Calculated properties

Within PBEsol, Ga_Zn in Sr₂ZnO₃ (space group C2/c) (on 1 of 4 sublattice sites) is found to have a theoretical widest DOS gap near the Fermi level E_F of 2.029 eV and a theoretical HOMO-LUMO gap of 0.000 eV.
LaAuGe (space group P6₃/mmc) was studied in HSE12s, where its density of states within about 0.4 eV of the Fermi energy equals 0.408 states/eV per atom.
The (101̄1) surface plane of PdAg₃ (space group P6₃/mmc) (10.1 Å thick film) was studied in HSE06, where its theoretical bandgap equals 0.00 eV.
The (001) surface plane of Hf₃NiGe₂ (space group Pnma) (10.2 Å thick film) was studied in HSE06, where its theoretical bandgap equals 0.00 eV.
KTlLiRhF6 (space group F-43m) was studied in SevenNet-0 (machine-learned potential), where its S-wave velocity of the polycrystalline material equals 1.621 km/s and its Debye temperature Θ_D from the average sound velocity equals 224.1 K.
Cd substituting for Zn (14-fold site) in Pd4Zn2GaSn (space group P4/mmm) (1 in 8) was studied in optB88-vdW, where its density of states within about 0.4 eV of the Fermi energy equals 0.391 states/eV per atom.
Within HSE06+D3, a sheet of Zr3TiSe8 (space group R-3m) (1 layer) is found to have an average nearest-neighbour interatomic distance of 2.618 Å, a thickness between the outermost atoms of 3.173 Å and an a-axis lattice constant of 7.452 Å.
Pd_Mo in α-molybdic anhydride (with 25% palladium) was studied in HSE06, where its theoretical widest DOS gap near the Fermi level E_F equals 0.525 eV, its theoretical HOMO-LUMO gap equals 0.525 eV, its total magnetization of the cell equals 2 μ_B and its largest local spin magnetic moment μ_spin equals 0.826 μ_B. Experimentally, undoped MoO3 (Pnma) has a band gap of 2.9 eV.
Within HSE06, RuCo₂Al (space group Fm3̄m) (remark: doubtful: it includes the strain energy of another functional's geometry) is found to have a formation enthalpy of -0.40 eV atom⁻¹.
Within r2SCAN-L, CuSn₄ (space group Ccce) is found to have a formation enthalpy of 0.12 eV atom⁻¹.
The (010) surface plane of ScZr₄In (space group Cmmm) (7.1 Å thick film) was studied in r2SCAN+SOC, where its density of states within about 0.2 eV of the Fermi energy equals 1.818 states/eV per atom.
In_Al (next to 2 Ni and 6 Ru) in Ru₆NiAl₇ (space group R3̄) (on 1 of 14 sublattice sites) was studied in PET-MAD-S 1.6 (machine-learned potential), where its substitution energy E_sub equals 2.00 eV.